First-principles data

Compound; System; Functional; Remark; Result
reaction SiH3CH3* → CH3* + SiH3* on Ni-terminated δ-Ni2Si(100) (axes b < a < c) precovered with 13.4 Si per nm²; slab cell with a surface area of 1.05 nm²; harmonic transition-state theory on RPBE//rev-vdW-DF2; the surface itself rearranges; "log10 of the backward rate constant in s⁻¹ (300 °C, per site at unit coverages) -14.0; log10 of the reaction probability per collision from the gas (300 °C) -19.9"
reaction NiCp(NO)* + H* → Ni(NO)* + CpH* on Al-terminated NiAl(100); -; harmonic transition-state theory on rev-vdW-DF2; "this method missed its lab check on barriers; only an estimate, as no saddle converged"; log10 of the backward rate constant in s⁻¹ (300 °C, per site at unit coverages) -4.9